Simulation summary

Formula, Space group, System, Functional, Result
trigonal BaGa2LaZn2, P-3m1, -, DFT-HSE06, density of states within about 0.2 eV of the Fermi energy 0.312 states/eV per atom; Voigt–Reuss–Hill shear modulus 29.84 GPa; modulus of elasticity (Hill average) 73.16 GPa; elastic constant C11 111.5 GPa; elastic constant C12 14.36 GPa; elastic constant C13 23.20 GPa
PdAuIn4, P4/mmm, -, HSEsol, density of states within about 0.2 eV of the Fermi energy 0.283 states/eV per atom; Voigt–Reuss–Hill shear modulus 35.60 GPa; modulus of elasticity (Hill average) 94.44 GPa; elastic constant C11 139.2 GPa; elastic constant C12 64.37 GPa; elastic constant C13 69.92 GPa
V2WRh, P4/mmm, on the lattice of Ti2WRh, DFT-PBEsol, "density of states within about 0.2 eV of the Fermi energy 1.144 states/eV per atom; average band velocity magnitude at EF 2.276 10⁵ m/s; intraband plasma frequency ωp (isotropic average) 4.068 eV; ωp (basal plane) 4.311 eV; direction-averaged ρλ 9.212 10⁻¹⁶ Ω m²; bulk resistivity × MFP, basal plane 8.233 10⁻¹⁶ Ω m²"
rhombohedral C4MoTi3, R-3m, -, optB88-vdW, density of states within about 0.2 eV of the Fermi energy 0.304 states/eV per atom